We ran r2SCAN with the gap of HSE06, with independent particles on Ga4OSe5 (P1, #1) and found that its film extinction coefficient at 248 nm is 1.24 and its film RI at 248 nm is 2.89.

We ran r2SCAN+rVV10 on Li3O(NO3) (P63/mmc, #194) and found that its ρ_calc is 2.05 g/cc, its energy above the convex hull of competing phases is 77 meV per atom and its cohesive energy (E_coh) is 3.99 eV/atom.

We ran DFT-r2SCAN on ZnGe8S (Imm2, #44) and found that its ΔEf is -0.15 eV/atom.

We ran DFT-r2SCAN on MgC2 (magnesium carbide) (P-6m2, #187) and found that its volume is 13.4 A^3/atom.